Simulation summary

With DFT-r2SCAN, we obtain for the F3 Li2 Rb1(100) surface (Immm) (3.8 Å thick) a calculated direct gap E<sub>g</sub>,dir of 6.646 eV. With SevenNet-0 (machine-learned potential), we obtain for the (100) Ta<sub>4</sub>Co<sub>5</sub> surface (I4/mmm) (16.0 Å film) a surface formation energy of 2.86 J/m².